Computed values

## CaFeO3 (P21/c), (010) surface
r2SCAN results
surface energy: 1.01 J/m2

## tetragonal Ga$_{4}$ZnBeIr$_{6}$(110) surface (P4mm)
r2SCAN results
surface energy: 1.81 J/m2